r2SCAN gives Si on Ga's site with added H near the interface of amorphous SiO2 on β-Ga2O3(-201) (2.5 Å into the β-Ga2O3 from interface 1) (remark: one site in one model; its depth differs with its charge; this method missed its lab check) an O–H bond length in charge state +2 of 0.993 Å, a harmonic O-H bond-stretching frequency, q = +2 of 3172 cm⁻¹, an O-H stretch wavenumber with anharmonic correction, charge +2 of 2829 cm⁻¹, a harmonic O–D stretching frequency, charge state +2 of 2309 cm⁻¹ and an anharmonic O-D stretching frequency, charge state +2 of 2131 cm⁻¹.

r2SCAN predicts that a Ga dangling bond (backed by two As and one O) with added OH near the interface of Al2O3 on Ga-terminated GaAs(001) (0.5 Å into the GaAs from interface 2, the lower cation-terminated (001) face of GaAs against Al2O3) (remark: one site in one model; this method missed its lab check) has an O–H bond length in charge state 0 of 0.967 Å, a harmonic O-H bond-stretching frequency, q = 0 of 3715 cm⁻¹, an O-H stretch wavenumber with anharmonic correction, charge 0 of 3531 cm⁻¹, a harmonic O–D stretching frequency, charge state 0 of 2705 cm⁻¹ and an anharmonic O-D stretching frequency, charge state 0 of 2607 cm⁻¹.

r2SCAN predicts that the H-decorated V_O near the interface between the (100) face of orthorhombic HfO2 and amorphous SiO2 (0.7 Å into the orthorhombic HfO2 from interface 1) (remark: one site in one model; the passivant doesn't stay bonded at the defect; the defect moves or rebonds away from this site; its depth differs with its charge; this method missed its lab check) has an O–H bond length in charge state +3 of 0.969 Å, a harmonic O-H bond-stretching frequency, q = +3 of 3707 cm⁻¹, an O-H stretch wavenumber with anharmonic correction, charge +3 of 3533 cm⁻¹, a harmonic O–D stretching frequency, charge state +3 of 2699 cm⁻¹ and an anharmonic O-D stretching frequency, charge state +3 of 2606 cm⁻¹.

r2SCAN+rVV10 predicts that an S vacancy with 2 H atoms added near the interface between amorphous HfO2 and monolayer MoS2 (1.5 Å into the monolayer MoS2 from interface 1) (remark: one site in one model; the passivant doesn't stay bonded at the defect; its depth differs with its charge; this method missed its lab check) has an O–H bond length in charge state +2 of 0.969 Å, a harmonic O-H bond-stretching frequency, q = +2 of 3705 cm⁻¹, an O-H stretch wavenumber with anharmonic correction, charge +2 of 3535 cm⁻¹, a harmonic O–D stretching frequency, charge state +2 of 2697 cm⁻¹ and an anharmonic O-D stretching frequency, charge state +2 of 2606 cm⁻¹.